Calculated properties

LaMg<sub>2</sub>N<sub>4</sub>Nb [Pmn2<sub>1</sub>, #31], Ce dopant on a La site, 1 out of 4
functional: PBEsol+SOC
computed largest gap near E<sub>F</sub>: 2.045 eV
computed HOMO-LUMO gap: 0.024 eV

IrZnZr<sub>2</sub> [P2<sub>1</sub>/m, #11], (001) surface, slab thickness = 12.2 Å
functional: r2SCAN meta-GGA
work function: 3.07 eV